Computed values

| Compound | System | Functional | Remark | Activation barrier (from the adsorbed state) [eV] | Overall barrier (largest rise from any state to a later one, desorption included) [eV] |
|---|---|---|---|---|---|
| β-Si3N4(0001) (NH2: 6.0 nm⁻², NH: 6.0 nm⁻²) | etch step (*N)2(*NH)SiH + HF(g) + H2O(g) → (*N)2SiHF···*NH2 + H2O(g) (HF adding across the Si-N back bond (to *NH), with H2O as the proton's relay), 1.50 nm² cell | HSE06-D3(BJ)//r2SCAN+rVV10 with a ωB97M-V cluster correction | r2SCAN+rVV10 missed its lab check on barriers | 1.27 | 1.31 |